Calculated properties

| compound | symmetry | system | method | remark | result |
|---|---|---|---|---|---|
| Rb2Mg2BiAs | Imma, no. 74 | - | DFT (r2SCAN) | - | effective mass of electrons 0.13 m0 |
| Sr4O2TeSe | Amm2, no. 38 | - | DFT (PBEsol) | doubtful: the cell and its end members may not have kept one structure | enthalpy of mixing ΔH_mix from the Cmcm end members Sr2OTe and Sr2OSe 7.313 meV atom⁻¹ |
| Zr4Ta2C5 | C2/m | Ge substituting for C (site 2 of 3), 1 in 15 | hybrid DFT (HSE06) | - | substitution energy E_sub 3.15 eV |
| titanite-type CaGe2O5 | C2/c, no. 15 | substitutional Zn on the Ca site, site fraction 1/4 | DFT (PBEsol) | - | substitution energy E_sub 4.56 eV |
| In5Ga3P5Sb3 | P1, no. 1 | substitutional Cd on the Ga site (site 2 of 3), site fraction 1/6 | OFR2 | doubtful: it includes the strain energy of another functional's geometry | substitution energy E_sub 0.93 eV |
| Ti4TaRu3Al2(110) | P4mm, no. 99 | 8.5 Å thick film | BEEF-vdW | - | near-Fermi-level density of states (DOS, window half-width ≈ 0.2 eV) 0.689 states/eV per atom |
| PdNi5(10-10) | P-3m1, no. 164 | 8.8 Å thick film | vdW-DF2 | - | total magnetic moment per atom 0.61 μB/atom |
| InGa5P6 | Pmm2, no. 25 | neutral vacancy on the Ga sublattice (site 2 of 3), relative to the pure elements, supercell of 24 atoms | DFT (r2SCAN) | doubtful: it includes the strain energy of another functional's geometry | energy of formation 4.66 eV |
| Ag3AsO3 | R3c, no. 161 | - | AM05 | doubtful: it includes the strain energy of another functional's geometry | heat of formation -0.44 eV atom⁻¹ |
| Mg2CdSe2Te | Cmc21 | (100) surface, 6.5 Å film | hybrid DFT (HSE06) | - | specific surface energy 0.43 J/m2 |
| Ca2Zn4Ga3Si | P-4m2, no. 115 | - | DFT (PBEsol) | doubtful | near-Fermi-level density of states (DOS, window half-width ≈ 0.4 eV) 0.300 states/eV per atom |
| RhNiCu2(11-20) | R-3m, no. 166 | 6.4 Å thick film | hybrid DFT (HSE06) | doubtful | electron work function 4.37 eV |
| ScNi5Al4(110) | P4/mmm, no. 123 | 8.2 Å thick film | DFT (PBEsol) | - | specific surface energy 1.66 J/m2 |
| Mg3YCu3 | P63/m, no. 176 | - | DFT-LDA | - | near-Fermi-level density of states (DOS, window half-width ≈ 0.4 eV) 0.459 states/eV per atom |
| Sc2Pt4AlSi3 | P-4m2, no. 115 | substitutional Sb on the Si site (8-fold site), site fraction 1/12 | hybrid DFT (HSE06) | - | near-Fermi-level density of states (DOS, window half-width ≈ 0.4 eV) 0.369 states/eV per atom |
| W5Mo4 | I4/mmm, no. 139 | - | r2SCAN+SOC | - | near-Fermi-level density of states (DOS, window half-width ≈ 0.2 eV) 0.460 states/eV per atom |
| MnS6F2 | C2/m, no. 12 | 2D sheet, 1 layer thick | rVV10 | not the ground state | cleavage energy 0.45 J/m2 |
| Ir3CoSi2(110) | Pmc21, no. 26 | 6.9 Å thick film | hybrid DFT (HSE06) | - | near-Fermi-level density of states (DOS, window half-width ≈ 0.2 eV) 0.333 states/eV per atom; spin polarisation in the vicinity of the Fermi level 1.38 %; maximum spin magnetic moment on a single atom 2.131 μ_B |
| Pb3Sn3S4Se2 | P-1 | Au substituting for Sn (next to 3 S and 3 Se), 1 in 9 | hybrid DFT (HSE06) | doubtful: it includes the strain energy of another functional's geometry | substitution energy E_sub 1.07 eV |
| NiAgCu2Al6(11-20) | P3m1, no. 156 | 8.3 Å thick film | PET-OMat-S (machine-learned potential) | - | specific surface energy 1.07 J/m2 |
| YRhInGa4 | P4/mmm, no. 123 | - | DFT (PBEsol) | - | near-Fermi-level density of states (DOS, window half-width ≈ 0.4 eV) 0.298 states/eV per atom |
| Sn2GeSi3N8 | R3m, no. 160 | neutral vacancy on the Si sublattice, relative to the pure elements, supercell of 28 atoms | hybrid DFT (HSE06) | doubtful: it includes the strain energy of another functional's geometry | energy of formation 9.90 eV |
| Pt4Ni3Pd3Cu2 | I4/mmm, no. 139 | - | EAM (force field) | - | G_Hill 54.13 GPa; E_Hill 147.6 GPa; maximum phonon frequency at Γ (simulation cell) 240.0 cm⁻¹; enthalpy of mixing ΔH_mix from the P4/mmm end members Pt2Pd3Cu and Pt2Ni3Cu 23.66 meV atom⁻¹; Poisson's ratio (Hill) 0.364; polycrystalline longitudinal elastic wave velocity vl 4.170 km s⁻¹ |
| Sr2GeO4(010) | P21/m, no. 11 | 14.6 Å thick film | hybrid DFT (HSE06) | - | calculated minimum direct band gap 4.891 eV |
| Ti2MnRh2CoAl2 | P-4m2, no. 115 | - | DFT (PBEsol) | doubtful: the average over energy may be far from the value at the Fermi level itself, and can even change the other way | near-Fermi-level density of states (DOS, window half-width ≈ 0.4 eV) 0.546 states/eV per atom |
| Y3Pt2Au3 | P31m, no. 157 | substitutional Zr on the Y site, site fraction 1/9 | rMS-RPBEl | - | near-Fermi-level density of states (DOS, window half-width ≈ 0.4 eV) 0.553 states/eV per atom |
| Y2Sc2In3N7 | R3m, no. 160 | neutral vacancy on the In sublattice (site 1 of 3), relative to the pure elements, supercell of 42 atoms | hybrid DFT (HSE06) | doubtful: it includes the strain energy of another functional's geometry | energy of formation 6.61 eV |
| BaRuP | P4/nmm, no. 129 | - | r2SCAN+SOC | - | average volume per atom 27.4 Å³/atom |
| HfV2WO10 | P4, no. 75 | substitutional Si on the vanadium site, site fraction 1/4 | hybrid DFT (HSE06) | - | calculated largest spacing between adjacent energy levels near the Fermi level 2.020 eV; calculated HOMO-LUMO energy gap ΔEHL 0.116 eV; net spin magnetic moment per cell 1 μ_B; maximum spin magnetic moment on a single atom 0.396 μ_B |
| Pb5SnTe6 | C2/m | (010) surface, 20.4 Å film | DFT (PBEsol) | - | calculated minimum direct band gap 0.404 eV |
| Zn6S2Se3Te | P-4m2, no. 115 | - | hybrid DFT (HSE06) | - | unit-cell parameter a 4.026 Å; c lattice constant 16.99 Å |
| rutile-type SiO2 | - | substitutional Na on the Si site, 12.5% Na doping | mBJ | - | net spin magnetic moment per cell 3 μ_B; maximum spin magnetic moment on a single atom 0.476 μ_B |